DFT results

amorphous oxide of In and Zn in the atomic ratio 2:1, O atom (bonded to 2 In and 2 Zn; 3.91 Å from the defect) at interstitial H (charge -1; as a hydroxyl; nearest metals In at 2.2 Å, In at 2.5 Å, Zn at 2.5 Å, In at 2.9 Å and Zn at 3.2 Å) / r²SCAN (remark: such values missed their lab check; a learned potential made the glass; it may ionize in a larger cell; metals trap two of the electrons, and in HSE06 such forms are almost never as stable as charge +1) / ¹⁷O QCC (C_Q): -1.19 MHz / asymmetry η$_Q$ of the quadrupole coupling tensor: 0.69
amorphous InGaZnO4 (cooled at 270 K/ps), O atom (bonded to 1 In, 2 Ga and 1 Zn; to 1 In, 1 Ga and 1 Zn without the defect; 2.67 Å from the defect) at an O vacancy with one H 4.0 Å away (charge +1; as H on metal; the missing O was bonded to 1 In and 2 Zn; the metals nearest to the vacant site are Zn at 1.8 Å, In at 2.2 Å, Zn at 2.3 Å, In at 2.8 Å and Ga at 3.1 Å) / r²SCAN (remark: such values missed their lab check; a learned potential made the glass; includes a lasting rearrangement of the glass) / ¹⁷O QCC (C_Q): -3.81 MHz / asymmetry η$_Q$ of the quadrupole coupling tensor: 0.70
amorphous multicomponent oxide with In, Ga and Zn cations in a mole ratio of 2:1:3, O atom (bonded to 1 In and 4 Zn at 1.90 to 2.25 Å), defect-free, quenched sample 4 / HSE06 on r2SCAN geometries (remark: such values missed their lab check; a learned potential made the glass; the sign means little, as η is near 1) / ¹⁷O QCC (C_Q): 1.17 MHz
amorphous multicomponent oxide with In, Ga and Zn cations in a mole ratio of 3:2:1, O atom (bonded to 1 In, 1 Ga and 1 Zn; 3.38 Å from the defect) at an O vacancy (charge +2; the missing O was bonded to 1 In, 1 Ga and 1 Zn; nearest metals Ga at 2.1 Å, Zn at 2.1 Å, In at 2.2 Å, Ga at 3.1 Å and Ga at 3.3 Å) / LAK on r2SCAN geometries (remark: such values missed their lab check; a learned potential made the glass) / ¹⁷O QCC (C_Q): 4.65 MHz
amorphous multicomponent oxide with In, Ga and Zn cations in a mole ratio of 4:1:1, O atom (bonded to 3 In, 1 Ga and 1 Zn; to 3 In and 1 Ga without the defect; 2.82 Å from the defect) at an O vacancy holding one H (charge -1; as H on metal; the missing O was bonded to 3 In and 1 Zn; nearest metals In at 1.9 Å, Zn at 2.2 Å, In at 2.3 Å, In at 2.5 Å and Ga at 3.2 Å) / HSE06 on r2SCAN geometries (remark: such values missed their lab check; a learned potential made the glass; it may ionize in a larger cell; metals trap two of the electrons, and in HSE06 such forms are almost never as stable as charge +1) / ¹⁷O QCC (C_Q): -1.94 MHz
amorphous multicomponent oxide with In, Ga and Zn cations in a mole ratio of 1:3:2, O atom (of a hydroxyl; neighbours Ga at 1.88 Å (which has 5 O), Zn at 1.96 Å (4 O); H at 1.002 Å; 1.0 Å from the defect) at interstitial H (charge +1; as a hydroxyl; nearest metals Zn at 2.3 Å, Ga at 2.3 Å, Zn at 2.8 Å, Ga at 2.9 Å and Ga at 3.0 Å) / LAK on r2SCAN geometries (remark: such values missed their lab check; a learned potential made the glass; includes a lasting rearrangement of the glass; the sign means little, as η is near 1) / ¹⁷O QCC (C_Q): 5.22 MHz / asymmetry η$_Q$ of the quadrupole coupling tensor: 0.93
amorphous In-Ga-Zn oxide (In:Ga:Zn = 1:4:1), O atom (bonded to 1 In and 2 Ga; 2.98 Å from the defect) at interstitial H (charge -1; as H on metal; nearest metals Ga at 1.6 Å, Ga at 1.8 Å, Zn at 2.8 Å, Ga at 3.1 Å and In at 3.2 Å) / LAK on r2SCAN geometries (remark: such values missed their lab check; a learned potential made the glass; usually not the lowest form at this charge) / ¹⁷O QCC (C_Q): 4.80 MHz
amorphous oxide of Ga and Zn in the atomic ratio 5:1, O atom (bonded to 2 Ga and 1 Zn; 3.32 Å from the defect) at interstitial H (charge +1; as a hydroxyl; nearest metals Ga at 2.3 Å, Ga at 2.4 Å, Ga at 2.5 Å, Ga at 2.6 Å and Ga at 3.4 Å) / LAK on r2SCAN geometries (remark: such values missed their lab check; a learned potential made the glass; includes a lasting rearrangement of the glass) / ¹⁷O QCC (C_Q): 4.79 MHz
amorphous Ga-Zn oxide (Ga:Zn = 2:1), O atom (bonded to 2 Ga and 2 Zn; 2.95 Å from the defect) at interstitial H (charge -1; as H on metal; nearest metals Ga at 1.5 Å, Zn at 2.4 Å, Ga at 2.5 Å, Ga at 2.9 Å and Ga at 3.3 Å) / r²SCAN (remark: such values missed their lab check; a learned potential made the glass; usually not the lowest form at this charge) / ¹⁷O QCC (C_Q): 3.00 MHz / asymmetry η$_Q$ of the quadrupole coupling tensor: 0.52
amorphous multicomponent oxide with In, Ga and Zn cations in a mole ratio of 2:3:1, O atom (bonded to 1 Ga and 3 Zn; 3.35 Å from the defect) at an O vacancy (charge 0; the missing O was bonded to 2 Ga and 1 Zn; nearest metals Ga at 1.6 Å, Ga at 1.7 Å, Zn at 2.7 Å, Ga at 3.4 Å and Zn at 3.5 Å) / HSE06 on r2SCAN geometries (remark: such values missed their lab check; a learned potential made the glass; the sign means little, as η is near 1) / ¹⁷O QCC (C_Q): -2.67 MHz
amorphous oxide of In and Ga in the atomic ratio 1:2, O atom (bonded to 1 In and 2 Ga at 1.82 to 2.17 Å), defect-free, quenched sample 3 / HSE06 on r2SCAN geometries (remark: such values missed their lab check; a learned potential made the glass) / ¹⁷O QCC (C_Q): 4.50 MHz
amorphous oxide of In and Ga in the atomic ratio 2:1, O atom (bonded to 3 In and 1 Ga; 2.90 Å from the defect) at interstitial H (charge -1; as a hydroxyl; nearest metals In at 2.6 Å, In at 2.8 Å, In at 2.8 Å, In at 2.8 Å and Ga at 2.8 Å) / r²SCAN (remark: such values missed their lab check; a learned potential made the glass; metals trap two of the electrons, and in HSE06 such forms are almost never as stable as charge +1; includes a lasting rearrangement of the glass) / ¹⁷O QCC (C_Q): 2.22 MHz / asymmetry η$_Q$ of the quadrupole coupling tensor: 0.36
amorphous multicomponent oxide with In, Ga and Zn cations in a mole ratio of 2:1:1, O atom (bonded to 1 In, 2 Ga and 1 Zn; to 2 Ga and 1 Zn without the defect; 3.09 Å from the defect) at interstitial H (charge +1; as a hydroxyl; nearest metals Ga at 2.4 Å, Ga at 2.6 Å, Ga at 2.8 Å, In at 3.1 Å and Zn at 3.1 Å) / HSE06 on r2SCAN geometries (remark: such values missed their lab check; a learned potential made the glass) / ¹⁷O QCC (C_Q): -3.90 MHz
amorphous multicomponent oxide with In, Ga and Zn cations in a mole ratio of 5:1:6, O atom (bonded to 1 In and 2 Zn at 1.90 to 2.09 Å), defect-free, quenched sample 6 / r²SCAN (remark: such values missed their lab check; a learned potential made the glass) / ¹⁷O QCC (C_Q): -3.18 MHz / asymmetry η$_Q$ of the quadrupole coupling tensor: 0.73
amorphous In-Ga oxide (In:Ga = 1:5), O atom (bonded to 1 In and 2 Ga; to 1 In and 3 Ga without the defect; 2.70 Å from the defect) at an O vacancy holding two H (charge 0; as two H on metals; the missing O was bonded to 3 Ga; nearest metals Ga at 2.0 Å, Ga at 2.1 Å, Ga at 2.5 Å, Ga at 3.4 Å and In at 3.5 Å) / r²SCAN (remark: such values missed their lab check; a learned potential made the glass) / ¹⁷O QCC (C_Q): 6.07 MHz / asymmetry η$_Q$ of the quadrupole coupling tensor: 0.34
amorphous oxide of In and Ga in the atomic ratio 3:1, O atom (bonded to 4 In at 2.10 to 2.36 Å), defect-free, quenched sample 7 / r²SCAN (remark: such values missed their lab check; a learned potential made the glass) / ¹⁷O QCC (C_Q): -2.76 MHz / asymmetry η$_Q$ of the quadrupole coupling tensor: 0.70
amorphous Ga-Zn oxide (Ga:Zn = 1:5), O atom (neighbours Ga at 1.88 Å (which has 4 O), Zn at 1.95 Å (4 O), Zn at 1.99 Å (4 O), Zn at 2.24 Å (5 O); 2.49 Å from the defect) at an O vacancy with one H 2.4 Å away (charge -1; as H on metal; the missing O was bonded to 4 Zn; the metals nearest to the vacant site are Zn at 1.6 Å, Zn at 1.6 Å, Zn at 1.8 Å, Zn at 2.3 Å and Zn at 3.2 Å) / r²SCAN (remark: such values missed their lab check; a learned potential made the glass; the structure isn't a minimum in HSE06; it may ionize in a larger cell; metals trap two of the electrons, and in HSE06 such forms are almost never as stable as charge +1) / ¹⁷O QCC (C_Q): -3.37 MHz / asymmetry η$_Q$ of the quadrupole coupling tensor: 0.56
amorphous multicomponent oxide with In, Ga and Zn cations in a mole ratio of 1:1:2, O atom (bonded to 4 Zn at 1.90 to 2.02 Å), defect-free, quenched sample 8 / HSE06 on r2SCAN geometries (remark: such values missed their lab check; a learned potential made the glass) / ¹⁷O QCC (C_Q): 3.24 MHz
amorphous multicomponent oxide with In, Ga and Zn cations in a mole ratio of 1:3:6, O atom (bonded to 1 Ga and 3 Zn; 3.83 Å from the defect) at interstitial H (charge +1; as a hydroxyl; nearest metals Zn at 2.3 Å, Zn at 2.4 Å, Zn at 2.5 Å, Ga at 2.8 Å and Zn at 2.8 Å) / LAK on r2SCAN geometries (remark: such values missed their lab check; a learned potential made the glass) / ¹⁷O QCC (C_Q): -2.91 MHz
amorphous oxide of In and Zn in the atomic ratio 1:1, O atom (bonded to 4 In; 3.53 Å from the defect) at interstitial H (charge -1; as H on metal; nearest metals Zn at 1.7 Å, In at 1.9 Å, Zn at 2.9 Å, Zn at 3.3 Å and Zn at 3.4 Å) / HSE06 on r2SCAN geometries (remark: such values missed their lab check; a learned potential made the glass; usually not the lowest form at this charge; includes a lasting rearrangement of the glass) / ¹⁷O QCC (C_Q): 2.85 MHz
amorphous oxide of In and Ga in the atomic ratio 1:1, O atom (bonded to 3 In and 1 Ga; 2.69 Å from the defect) at interstitial H (charge +1; as a hydroxyl; nearest metals Ga at 2.4 Å, In at 2.6 Å, In at 2.6 Å, In at 2.7 Å and In at 2.9 Å) / r²SCAN (remark: such values missed their lab check; a learned potential made the glass) / ¹⁷O QCC (C_Q): -3.30 MHz / asymmetry η$_Q$ of the quadrupole coupling tensor: 0.84
amorphous Ga$_2$O$_3$ (a-Ga$_2$O$_3$), O atom (bonded to 3 Ga; 2.70 Å from the defect) at an O vacancy with one H 2.9 Å away (charge -1; as H on metal; the missing O was bonded to 3 Ga; the metals nearest to the vacant site are Ga at 1.3 Å, Ga at 1.6 Å, Ga at 2.6 Å, Ga at 3.5 Å and Ga at 3.5 Å) / LAK on r2SCAN geometries (remark: such values missed their lab check; a learned potential made the glass; metals trap two of the electrons) / ¹⁷O QCC (C_Q): 4.74 MHz
amorphous multicomponent oxide with In, Ga and Zn cations in a mole ratio of 1:1:4, O atom (bonded to 2 Ga and 1 Zn; 2.81 Å from the defect) at an O vacancy holding one H (charge +1; as H on metal; the missing O was bonded to 1 Ga and 2 Zn; nearest metals Ga at 1.8 Å, Zn at 2.1 Å, Zn at 2.8 Å, Zn at 3.2 Å and Zn at 3.3 Å) / HSE06 on r2SCAN geometries (remark: such values missed their lab check; a learned potential made the glass) / ¹⁷O QCC (C_Q): 4.49 MHz
amorphous oxide of In and Zn in the atomic ratio 1:5, O atom (bonded to 2 In and 1 Zn; 3.94 Å from the defect) at interstitial H (charge -1; as a hydroxyl; nearest metals Zn at 2.4 Å, Zn at 2.4 Å, In at 2.6 Å, Zn at 2.7 Å and In at 2.9 Å) / HSE06 on r2SCAN geometries (remark: such values missed their lab check; a learned potential made the glass; it may ionize in a larger cell; metals trap two of the electrons, and in HSE06 such forms are almost never as stable as charge +1) / ¹⁷O QCC (C_Q): 4.89 MHz